Simulation summary

With PBEsol, we obtain for monoclinic RuPtNi$_4$ (space group C2/m) a density of 12.54 g/cm^3, a mean nearest-neighbor separation of 2.502 angstrom, an a of 8.064 angstrom, a length of lattice vector b of 3.521 angstrom, a lattice parameter c of 5.227 angstrom and an angle between the a and c axes of the conventional cell of 108.7 degrees. Calculations on rhombohedral MgKCl$_3$ (space group R$\bar{3}$) with HSE06 yield a density of 2.077 g/cm^3, a mean nearest-neighbor separation of 2.624 angstrom, an a of 6.738 angstrom, a lattice parameter c of 20.71 angstrom and an average nearest-neighbor distance at the 3-coordinate K site of 3.039 angstrom. Measurements on MgKCl3 (phase not stated) find a density of 2.2 g/cm³. With r²SCAN, we obtain for rhombohedral Pt$_2$NiGe$_3$ (space group R3m) a density of 10.90 g/cm^3, a mean nearest-neighbor separation of 2.472 angstrom, an a of 3.940 angstrom, a lattice parameter c of 22.66 angstrom and a Ge-site bond distance averaged over the first neighbor shell of 2.770 angstrom. Calculations on trigonal BaPb$_2$ (space group P$\bar{3}$m1) with r²SCAN yield a density of 8.035 g/cm^3, a mean nearest-neighbor separation of 3.250 angstrom, an a of 4.929 angstrom, a lattice parameter c of 5.418 angstrom and an average nearest-neighbor distance at the 3-coordinate Pb site of 3.112 angstrom. Calculations on Ir3Ru4 (space group Imm2) with r²SCAN yield a density of 16.85 g/cm^3, a mean nearest-neighbor separation of 2.667 angstrom, an a of 2.691 angstrom, a length of lattice vector b of 3.809 angstrom, a lattice parameter c of 18.87 angstrom and an average nearest-neighbor distance at the 12-coordinate Ru site of 2.688 angstrom. Calculations on CsLiZnF6 (space group P-31c) with r²SCAN yield a density of 3.608 g/cm^3, a mean nearest-neighbor separation of 2.019 angstrom, an a of 5.176 angstrom, a lattice parameter c of 12.66 angstrom and an average nearest-neighbor distance at the 6-coordinate Zn site of 1.901 angstrom. With r²SCAN, we obtain for tetragonal Hf$_4$TiBN$_4$ (space group I4/m) a density of 11.86 g/cm^3, a mean nearest-neighbor separation of 2.239 angstrom, an a of 7.197 angstrom, a lattice parameter c of 4.479 angstrom and an average nearest-neighbor distance at the 6-coordinate Ti site of 2.277 angstrom. Calculations on tetragonal Pt$_4$Rh (space group I4/m) with r²SCAN yield a density of 19.53 g/cm^3, a mean nearest-neighbor separation of 2.759 angstrom, an a of 6.195 angstrom, a lattice parameter c of 3.914 angstrom and an average nearest-neighbor distance at the 12-coordinate Pt site of 2.770 angstrom.